Computed values

In1 Lu1 Zn1 (P-62m) by SevenNet-l3i5 (machine-learned potential) -> GH 17.96 GPa, Hill Young's modulus EH 49.37 GPa, C11 90.21 GPa, C12 48.17 GPa, C13 59.01 GPa, C33 77.50 GPa
Ag1 Au1 Ru1 V1 (Pmmm) by PET-OMat-S (machine-learned potential) -> GH 65.70 GPa, Hill Young's modulus EH 173.2 GPa, Poisson's ratio (Hill) 0.318, longitudinal sound speed in the polycrystalline material 4.502 km s⁻¹, polycrystalline shear wave velocity 2.324 km s⁻¹, θD from the mean sound velocity 310.1 K